Ag7MgF12 (space group R-3) by r²SCAN → average Bader charge of Ag 0.99 e, average Bader charge of Mg 1.78 e, average Bader charge of F -0.73 e
MgCuAs (space group Pnma, no. 62) by r²SCAN → shear modulus μ 40.7 GPa, modulus of elasticity in tension 106 GPa, Poisson's ratio (μ) 0.30, crystal density 5.53 g/cc, bulk modulus B 86.8 GPa, elastic anisotropy index Aᵁ 0.55
CmSi3N5 (space group P2_12_12_1, no. 19) by r²SCAN → density of states effective mass for electrons 22 m₀, effective DOS N_c (T = 300 K) 2.6e+21 per cm³, energy distance to the next-lowest conduction band with the same spin orientation 0.00 eV, effective mass of holes 3.4 m₀, valence band DOS mass 3.4 m₀, VB effective density of states at 300 K 1.6e+20 per cm³
Ca2Pd3Sn (space group R-3m, no. 166) by r²SCAN → Ca 3d PDOS at E_F (states/eV/Ca atom) 0.15, Pd 4d PDOS at E_F (states/eV/Pd atom) 0.12, Sn 5s PDOS at E_F (states/eV/Sn atom) 0.059, Sn 5p PDOS at E_F (states/eV/Sn atom) 0.24
YSc2Au (space group Immm, no. 71) by r²SCAN → occupation n_4d per Y atom 2.2, E_F-referenced center of mass of the occupied Y 4d partial DOS -1.70 eV, occupation n_3d per Sc atom 1.8, E_F-referenced center of mass of the occupied Sc 3d partial DOS -1.00 eV, occupation n_5d per Au atom 9.5, E_F-referenced center of mass of the occupied Au 5d partial DOS -5.24 eV
MgZn7O8 (space group Cm) by r²SCAN → C46 -0.2 GPa
ZrIrIn (space group Pnma, no. 62) by r²SCAN → ε″ (interband, 0.5 eV) 56, ε″ (interband, 0.75 eV) 46, ε″ (interband, 1 eV) 41, ε″ (interband, 1.25 eV) 29, ε″ (interband, 1.5 eV) 23, ε″ (interband, 2 eV) 19
CsTbSiS4 (space group P2_12_12_1, no. 19) by r2SCAN+rVV10 → electron band mass 1.60 m₀
Y2Rh2CuSi3 (space group Amm2, no. 38) by r²SCAN → real part of the dielectric constant at a wavelength of 633 nm -2.7, ε_2 at 633 nm 15
KLiCdH4 (space group P63) by r2SCAN shifted to the HSE06 gap → n_∞ 1.72, high-frequency dielectric constant ε_∞ 2.95, real refractive index (589 nm) 1.76, optical anisotropy Δn in the long-wavelength limit 0.007, birefringence at a wavelength of 589 nm 0.008, Abbe value 22
CuPdSe3 (space group P2_1/m, no. 11) by r²SCAN → CIELAB lightness L* 82, a* coordinate in CIELAB color space -4, CIELAB b* 5, CIELAB chroma C* 6
LaNiAs (space group I4_1md, no. 109) by r²SCAN → EFG V_zz (La) -4.15 ×10²¹ V/m², EFG asymmetry parameter η at the La site 0.36, unsigned quadrupole coupling constant (QCC) of La 20.7 MHz, highest ν_NQR(La) 4.37 MHz, EFG V_zz (Ni) 8.91 ×10²¹ V/m², EFG asymmetry parameter η at the Ni site 0.07
HfNiRuAl (space group F-43m, no. 216) by r²SCAN → average Bader charge of Hf 1.58 e, average Bader charge of Ni -0.96 e, average Bader charge of Ru -2.16 e, average Bader charge of Al 1.54 e
LaPt2Zn5 (space group Immm, no. 71) by r²SCAN → 450 nm reflectance 60 %, 550 nm reflectance 69 %, 633 nm reflectance 73 %, 650 nm reflectance 74 %
Ba2Bi3Sb2 (space group C2/m) by r2SCAN+rVV10 → absorption cross section per unit volume of a small sphere in water from 400 to 700 nm 15 μm²/μm³, absorption cross section per unit volume of a small sphere in water from 700 to 1350 nm 5.0 μm²/μm³
RbScVCl6 (space group P-31c) by r2SCAN+U+rVV10 → average Bader charge of Rb 0.89 e, average Bader charge of Sc 2.02 e, average Bader charge of V 1.45 e, average Bader charge of Cl -0.73 e